{"formula": "F diffusion along the coincidence-site-lattice interface between Cu(111) and Ru(0001)", "case": "near-coincidence match 13:12, rotated through 16.1°, Ru layer strained in plane by -2.7% and -2.7%", "xc": "RPBE", "remark": "the same calculation in r2SCAN missed its lab check; an idealized interface", "migration barrier of the pair of substitutional F and a vacancy on Cu sites (along [-101]) [eV]": 1.09, "migration barrier of the pair of substitutional F and a vacancy on Cu sites (along [1-21]) [eV]": 1.09, "migration barrier of the interstitial F (along [-101]) [eV]": 0.42, "migration barrier of the interstitial F (along [1-21]) [eV]": 0.42}